First-principles data

- La4Ce3YN8 [R-3m, rhombohedral]: r2SCAN orbital-resolved DOS at E_F for La 5d (eV⁻¹ per La atom) 0.39, orbital-resolved DOS at E_F for La 4f (eV⁻¹ per La atom) 0.042, orbital-resolved DOS at E_F for Ce 5d (eV⁻¹ per Ce atom) 0.23, orbital-resolved DOS at E_F for Ce 4f (eV⁻¹ per Ce atom) 1.85, orbital-resolved DOS at E_F for Y 4d (eV⁻¹ per Y atom) 0.18, orbital-resolved DOS at E_F for N 2p (eV⁻¹ per N atom) 0.037